Computed values

C1 Nb1 in #63 by PBEsol => heat of formation -0.26 eV per atom; vs experiment: C1 Nb1 (Fm-3m): formation enthalpy = -0.72852 eV/atom (298.15 K)
Al1 Ga1 In1 Zr1 in #47 by PBEsol => heat of formation -0.37 eV per atom
Au1 Ge1 Rh2 in #123 by PET-OMat-S (machine-learned potential) => heat of formation -0.11 eV per atom
Au1 O2 Sc1 in #166 by vdW-DF-cx => heat of formation -2.34 eV per atom
Al2 In1 N7 Y4 in #160 by PBEsol => heat of formation -1.25 eV per atom
ScZr4TaSi4 in P4/m by r2SCAN => heat of formation -0.88 eV per atom
Cd6ZnSe7 in R3m by r2SCAN => heat of formation -0.76 eV per atom
Ti2NbRuAl4 in Pmmm by SevenNet-0 (machine-learned potential) (remark: doubtful: it relaxed to a cell whose proportions differ from the given one's by over 8%) => heat of formation -0.53 eV per atom
Al4 As1 Sb3 in #121 by r2SCAN => heat of formation -0.35 eV per atom
Co1 Ru1 Si2 Zr1 in #119 by HSE06 => heat of formation -0.81 eV per atom
Cd1 F10 Hg1 In2 in #2 by r2SCAN => heat of formation -2.41 eV per atom
cadmoselite (CdSe) by PET-OMat-S (machine-learned potential) => heat of formation -0.62 eV per atom; vs experiment: formation enthalpy = -136 kJ/mol (α (hexagonal), 298 K)
Al1 In1 N1 Sb1 in #160 by r2SCAN => heat of formation -0.05 eV per atom
Ca2 O7 P2 in #12 by TPSS (remark: doubtful: it includes the strain energy of another functional's geometry) => heat of formation -2.79 eV per atom; vs experiment: Ca2 O7 P2 (SOL-A): formation enthalpy = -797.5 kcal/mol (298 K)
Br4 Ga1 I2 Mg1 Tl1 in #5 by AM05 (remark: doubtful: it includes the strain energy of another functional's geometry) => heat of formation -0.94 eV per atom
Ag2CdS4 in I41/a by r2SCAN => heat of formation -0.11 eV per atom